First-principles data

AlGaO₃ (#155) was studied in SevenNet-l3i5 (machine-learned potential), where its lowest optical phonon frequency at Γ (imaginary shown as negative) equals 175.5 1/cm.

BaKNbO₆Zr (#216) was studied in DFT-r2SCAN, where its mean atomic volume equals 13.9 Å³ per atom.

FeKSe₂ (#15) was studied in DFT-r2SCAN, where its shortest Se nearest-neighbour distance equals 2.358 Å and its first-shell Se bond distance (max.) equals 2.365 Å.

Within DFT-PBE, MoPt2Si3 (Pmc21) is found to have a mean density of states in a window of roughly ±0.4 eV centred on EF of 0.206 states/eV per atom.